DFT results

- α-AlF3(01-12) with one added AlF3 unit, ligand transfer F* + SiI(CH3)3 → I* + SiF(CH3)3, which hands I to the added Al atom (originally bonded to 5 F), 1.92 nm² cell: r2SCAN+rVV10 (remark: the product has a lower form) product-state length of the new I-Al bond 2.44 Å